As4 Cd1 Ge2 Zn1 [I-42m, tetragonal] by HSE06 -> atomic volume 24.1 Å³ per atom